| formula | symmetry | system | method | remark | result |
|---|---|---|---|---|---|
| RuRhCo2Ni | Cm | - | WC | - | DOS within ~0.4 eV of E_F 1.514 states/eV per atom; spin polarisation near the Fermi level -13.79 %; max. atomic spin moment m_s 1.400 μB |
| CuAgB₂F₁₀ | #75 | - | PBEsol | - | DOS within ~0.4 eV of E_F 0.332 states/eV per atom; spin polarisation near the Fermi level -51.20 %; max. atomic spin moment m_s 0.719 μB |
| Ge₄Bi₃InTe₁₀ | #6 | V_Ge⁰ (site 2 of 4), 36-atom cell | LDA | - | DOS within ~0.4 eV of E_F 0.311 states/eV per atom |
| MgSn₂ | #155 | Zn_Mg, 1 in 8 | PBEsol | doubtful | DOS within ~0.4 eV of E_F 0.435 states/eV per atom |
| WPt6Zn | P4/mmm | - | HSE06 | - | DOS within ~0.4 eV of E_F 0.373 states/eV per atom |
| triclinic copper tungstate | #2 | Ir_Cu, 1 in 4 | PBEsol | not the ground state | DOS within ~0.4 eV of E_F 0.410 states/eV per atom; spin polarisation near the Fermi level -50.07 %; total spin magnetic moment of the cell 1.997 μB; max. atomic spin moment m_s 0.452 μB |
| CoPtNi₂Al₄ | #139 | - | SCAN | - | DOS within ~0.4 eV of E_F 0.324 states/eV per atom; spin polarisation near the Fermi level -1.25 %; max. atomic spin moment m_s 1.387 μB |
| Sr₂RuRhSi₂ | #115 | Ge_Si, 6.25% Ge | r2SCAN | doubtful: it relaxed to a cell whose proportions differ from the given one's by over 8% | DOS within ~0.4 eV of E_F 0.509 states/eV per atom |
| In₂Sb₂SeTe₅ | #8 | Inᵢ⁰, 30-atom cell | LDA | - | DOS within ~0.4 eV of E_F 0.320 states/eV per atom |
| B2 TiRu | Pm-3m | Gd substituting for Ti, 1 in 16 | SOGGA | - | DOS within ~0.4 eV of E_F 0.308 states/eV per atom; spin polarisation near the Fermi level -2.60 %; total spin magnetic moment of the cell 7.043 μB; max. atomic spin moment m_s 6.774 μB |
| AuCu₄Zn₄ | #139 | - | WC | - | DOS within ~0.4 eV of E_F 0.281 states/eV per atom |
| ZrTaCoSi₂ | #119 | Pt_Co, 1 in 5 | HSE06 | - | DOS within ~0.4 eV of E_F 0.427 states/eV per atom; spin polarisation near the Fermi level 9.72 %; total spin magnetic moment of the cell 9.186 μB; max. atomic spin moment m_s 1.885 μB |
| TiMo3S2Se6 | Cm | P substituting for S (next to 1 Mo and 2 Ti), 1 in 4 | SCAN+rVV10 | - | DOS within ~0.4 eV of E_F 0.329 states/eV per atom |
| La₂Pt₃HfGe₄ | #115 | Al_Pt (4-fold site), 16.7% Al | HISS | - | DOS within ~0.4 eV of E_F 0.321 states/eV per atom |
| CaMg4Pd2 | P42/mnm | - | SCAN+rVV10 | - | DOS within ~0.4 eV of E_F 0.405 states/eV per atom |
| HfZr₂V₂N₅ | #166 | Vac_N⁰ (next to 3 Hf and 3 V), 40-atom cell | PBEsol | doubtful | DOS within ~0.4 eV of E_F 0.483 states/eV per atom; spin polarisation near the Fermi level 6.16 %; total spin magnetic moment of the cell 0.853 μB; max. atomic spin moment m_s 0.998 μB |
| RbNaHgF₆ | #149 | Fᵢ⁰, 27-atom cell | PBEsol | doubtful: the average over energy may be far from the value at the Fermi level itself, and can even change the other way | DOS within ~0.4 eV of E_F 0.492 states/eV per atom |
| Pd₃NiSb₈ | #148 | Sbᵢ⁰, 24-atom cell | r2SCAN+SOC | - | DOS within ~0.4 eV of E_F 0.378 states/eV per atom |
| CaYPd₆ | #123 | - | mBEEF | - | DOS within ~0.4 eV of E_F 0.722 states/eV per atom |
| CoGa₄Al | #140 | V_Co⁰, 24-atom cell | r2SCAN+rVV10 | - | DOS within ~0.4 eV of E_F 0.337 states/eV per atom |
| SrCd₂Ge₂ | #139 | - | r2SCAN | - | DOS within ~0.4 eV of E_F 0.329 states/eV per atom |
| PuIr₃B₂ | #191 | - | r2SCAN | - | DOS within ~0.4 eV of E_F 0.530 states/eV per atom; spin polarisation near the Fermi level 67.17 %; max. atomic spin moment m_s 5.301 μB |
| CaAu₂GaGe | #129 | - | rMS-RPBEl | - | DOS within ~0.4 eV of E_F 0.398 states/eV per atom |
| Sc₁₀Ge₄N₃ | #139 | V_N⁰ (site 2 of 2), 34-atom cell | r2SCAN | - | DOS within ~0.4 eV of E_F 0.663 states/eV per atom |